{"compound": "a-InGaZnO4 cooled at a rate of 3 × 10¹² K/s", "system": "Ga atom (bonded to 4 O; 3.49 Å from the defect) at interstitial H (charge -1; as a hydroxyl; nearest metals In at 2.5 Å, Zn at 2.6 Å, In at 2.6 Å, Ga at 2.8 Å and Zn at 2.8 Å)", "method": "r2SCAN", "remark": "not checked against measurements; a learned potential made the glass; it may ionize in a larger cell; metals trap two of the electrons, and in HSE06 such forms are almost never as stable as charge +1; without the cell's charged background, about 0.2 eV higher per unit of positive charge; with the core hole its sign may differ", "Ga 1s binding energy shift in the initial-state approximation, relative to the Ga mean in the pristine film [eV]": -0.18, "Ga 1s binding energy shift without final-state effects, relative to the same atom in the absence of the defect [eV]": -0.09}